Computed values

When Li4Cl3F [Pm-3m] is calculated with GGA-PBEsol (remark: doubtful: the cell and its end members may not have kept one structure), the energy of mixing from LiF and LiCl in the Fm-3m structure is 110.6 meV/atom.